Computed values

Hf2Zr2TaS10 in P-3m1, neutral S vacancy (site 5 of 5), 45-atom cell, from the pure elements / r2SCAN (remark: doubtful: it includes the strain energy of another functional's geometry) / formation energy E_f: 4.29 eV
Ta₄FeP in P4/mcc, neutral P-on-Fe antisite defect (P(Fe)), vs. pure elements, 24 atoms/cell / r2SCAN / formation energy E_f: -2.81 eV
Hf₃Co₂NiSi₃ in P3m1, neutral Hf vacancy defect (Vac(Hf)) (next to 3 Co, 1 Ni and 6 Si), vs. pure elements, 36 atoms/cell / r2SCAN (remark: doubtful) / formation energy E_f: 2.50 eV
Ga₃AlPSb₃ in Pmm2, neutral P vacancy defect (Vac(P)), vs. pure elements, 32 atoms/cell / WC (remark: doubtful: it includes the strain energy of another functional's geometry) / formation energy E_f: 2.92 eV
SrHf₃N₄ in P6₃/mmc, neutral native Sr interstitial (Srᵢ), vs. pure elements, 48 atoms/cell / optPBE-vdW (remark: doubtful: it includes the strain energy of another functional's geometry) / formation energy E_f: 10.34 eV
ZrPdIn2 in P4/mmm, neutral In interstitial, 32-atom cell, from the pure elements / r2SCAN / formation energy E_f: 4.52 eV
Ba₄PdZn₃ in Pmm2, neutral Zn vacancy defect (Vac(Zn)) (site 1 of 3), vs. pure elements, 32 atoms/cell / PBEsol / formation energy E_f: 0.56 eV
TiHf₂NbO₈ in Cmmm, neutral O vacancy defect (Vac(O)) (next to 2 Hf and 1 Ti), vs. pure elements, 24 atoms/cell / HSE06 (remark: doubtful: it includes the strain energy of another functional's geometry) / formation energy E_f: 7.03 eV
Ge₁₃C in I4̄m2, neutral Ge vacancy defect (Vac(Ge)) (site 2 of 7), carbon-rich, 28 atoms/cell / r2SCAN / formation energy E_f: 2.70 eV
Ba₂PtSi in R3m, neutral Pt vacancy defect (Vac(Pt)), vs. pure elements, 28 atoms/cell / HSE06 (remark: doubtful: it includes the strain energy of another functional's geometry) / formation energy E_f: 2.57 eV
Sn₃Ge₃Si₁₀ in Cm, neutral Sn vacancy defect (Vac(Sn)) (next to 3 Ge and 1 Sn), vs. pure elements, 32 atoms/cell / HSE06 (remark: doubtful: it includes the strain energy of another functional's geometry) / formation energy E_f: 2.57 eV
RbTaSBr₄ in C2, neutral O interstitial (Oᵢ), vs. pure elements, 28 atoms/cell / rVV10 / formation energy E_f: -1.24 eV